DFT results

Sb2SeTe2, freestanding sheet / r2SCAN+D3(BJ) (remark: doubtful) / EA 4.16 eV
gallium selenide, freestanding sheet, constrained to the GaS lattice / PBEsol+D3(BJ) / EA 3.63 eV